Calculated properties

α-cristobalite SiO2(101) with 4.9 Cl per nm², etch step (*O)3SiCl + HF(g) + HF(g) → (*O)2SiClF + *OH + HF(g) (HF breaking the Si-O back bond, with a second HF as the proton's relay), 1.63 nm² cell by HSE06-D3(BJ)//r2SCAN+rVV10 with a CCSD(T) cluster correction (remark: r2SCAN+rVV10 missed its lab check on barriers; a better way to the gas may need less) → overall barrier (largest rise from any state to a later one, desorption included) 1.19 eV
reaction Rh(acac)(cod)* → Rh(cod)* + acac* on Rh(211) precovered with 4.5 Si per nm², 1.78 nm² cell, acac: acetylacetonate, cod: 1,5-cyclooctadiene by r2SCAN+rVV10//rev-vdW-DF2 (remark: the same calculation in rev-vdW-DF2 missed its lab check on clean surfaces' barriers; only an estimate, as no saddle converged; the slab's lower magnetic state isn't used) → activation barrier from the adsorbed reactant 0.34 eV, energy of the transition state relative to the gas-phase reactant -3.68 eV
amorphous oxide with a metal composition of In:Ga:Zn = 1:1:2, O atom (bonded to 2 In and 2 Zn; 3.01 Å from the defect) at interstitial H (charge -1; as a hydroxyl; nearest metals Zn at 2.5 Å, Zn at 2.6 Å, Zn at 2.6 Å, Zn at 2.6 Å and In at 2.7 Å) by HSE06 on r2SCAN geometries (remark: such values missed their lab check; a learned potential made the glass; it may ionize in a larger cell; metals trap two of the electrons, and in HSE06 such forms are almost never as stable as charge +1; includes a lasting rearrangement of the glass) → quadrupole coupling C_Q of ¹⁷O 2.25 MHz
Si–Si bond-breaking reaction between HF and the silicon model molecule SiF3-SiF3 in H2O solution, 3 further explicit waters, etchant at 1 mol/L, associative path by PBE0-D3(BJ)/SMD//B3LYP-D4 (remark: this method missed its lab check) → Gibbs energy of the reactant complex relative to the separated reactants (25 °C) 5.2 kJ/mol, Gibbs energy of the first transition state relative to the separated reactants (Si-F forms and H transfer, 25 °C) 8.3 kJ/mol, Gibbs energy of the first intermediate relative to the separated reactants (adduct, 25 °C) -27.2 kJ/mol, Gibbs energy of the second intermediate relative to the separated reactants (with the bond broken and a new group on the center, 25 °C) 27.6 kJ/mol, Gibbs energy of the product complex relative to the separated reactants (25 °C) -114.3 kJ/mol
surface reaction N2O* → NO* + N* over Ru(0001) at a Me-amd coverage of 3.1 per nm², 1.59 nm² cell, Me-amd: N,N'-dimethylacetamidinate by rev-vdW-DF2 → N-N distance in the transition state (breaking bond) 1.67 Å, magnitude of the transition state's imaginary frequency (rigid slab) 392 cm-1, net Bader charge on the adsorbate in the transition state -1.11 e, zero-point correction to the forward barrier -0.01 eV
solid Gd(C5HMe4)3 (C5HMe4 has SMILES Cc1c(C)c(C)[cH-]c1C), molecular crystal, space group R-3, 2 formula units per primitive cell, hypothetical packing copied from the Y analogue by rev-vdW-DF2 → density 1.532 g/cm³, lattice constant a 15.411 Å, lattice constant c 16.471 Å, lowest optical phonon wavenumber at Γ 33 cm-1
antipolar orthorhombic (Pbca) ZrO2, clamped to the polar phase's (011) plane at -2% biaxial strain, in its own lowest orientation by r2SCAN+rVV10 (remark: not checked against measurements) → energy relative to the polar Pca21 film -18.2 meV per formula unit
aqueous cleavage of the Si-O bond of Si(OH)3-OC(O)CH3 (a cluster model of deposited SiO2) by F⁻, 3 further explicit waters, etchant at 1 mol/L, associative path by ωB97M-V/SMD//B3LYP-D4 (remark: this method missed its lab check) → Gibbs energy barrier at 25 °C (largest rise from the reactants or any minimum reached first) 26.3 kJ/mol, log10 of the Eyring rate per bond in s⁻¹ (25 °C, 1 mol/L of etchant) 8.2, log10 of the second-order Eyring rate constant per bond in L mol⁻¹ s⁻¹ (25 °C, dilute limit) 8.2
bare MgO(100), ordered monolayer of the sulfonic acid C12H26O3S (R-SO3H → RSO3* + H*, R = dodecyl, H* on a surface anion) by rev-vdW-DF2 (remark: not checked against measurements; a small difference, which magnifies errors) → reaction energy per added molecule (on going from 3.25 to 3.79 per nm², negative if favourable) -1.1 eV, reaction energy per added molecule (on going from 3.79 to 4.55 per nm², negative if favourable) -4.2 eV
bare (111)-oriented copper surface, C atom (bonded to 3 H and C; one of 3 alike) of intact adsorbed (3-aminopropyl)triethoxysilane, coverage 0.67 per nm² by r2SCAN on r2SCAN+rVV10 geometries → Bader charge of C (ground state) 0.02 e, Bader charge of C (with the core hole, counting its charge) -1.12 e, adsorbate's gain of Bader electrons with the core hole (which overstates the charge transfer) 0.28, range of the initial-state C 1s shifts over the like atoms (highest less lowest) 0.11 eV
an extra S atom in amorphous Ti37Al27C36, in one cell, at the highest saddle of the easiest endless path, with nearby atoms Al 2.39, Al 2.41, Ti 2.45, Ti 2.45, Ti 2.55, Al 2.74 Å away, without zero-point energy by RPBE on rescaled r2SCAN geometries (remark: not checked against measurements; a most stable site has a host atom moved to another place, and a lower one may have been missed; for H in metallic glasses such barriers are mostly above the measured ones; a learned potential made the glass) → activation energy of diffusion 1.53 eV
oxygen vacancy close to the interface between amorphous SiO2 and (-201) β-Ga2O3, 1.3 Å into the amorphous SiO2 from interface 2, at a site bonded to 2 Si by HSE06 (remark: one site in one model) → net spin moment (charge state +2) 0.00 μB, shortest distance across the vacancy, Si-Si (charge state +2) 4.44 Å